DFT results

Within DFT-r2SCAN, a Ga atom (bonded to 4 O; 3.18 Å from the defect) at an O vacancy holding one H (charge -1; as H on metal; the missing O was bonded to 2 In, 1 Ga and 1 Zn; nearest metals Zn at 1.9 Å, Ga at 2.0 Å, In at 2.6 Å, In at 2.8 Å and Ga at 3.2 Å) in reduced-density amorphous InGaZnO4 (ρ = 5.53 g cm⁻³) (remark: such values missed their lab check; a learned potential made the glass; metals trap two of the electrons, and in HSE06 such forms are almost never as stable as charge +1) is found to have a quadrupole coupling C_Q of ⁷¹Ga of -26.4 MHz and a field-gradient asymmetry η of 0.89.